Simulation summary

Q: What does PBEsol give for the rhombohedral YLuSe2F2(11-20) surface (R-3m) (8.1 Å thick film)?
A: The ionization potential is 5.3 eV.

Q: What does PBE+D4 give for a (110) film of InP (thickness ~8 Å, N replacing the outermost P atoms)?
A: The ionization potential is 4.8 eV.

Q: What does r²SCAN give for the (001) surface of La3SiI5 (P-1) (9.1 Å film)?
A: The ionization potential is 4.0 eV.

Q: What does PBEsol give for the monoclinic ordered Cd0.75Zn0.25Te(010) surface (Cm) (6.8 Å thick film)?
A: The ionization potential is 5.5 eV.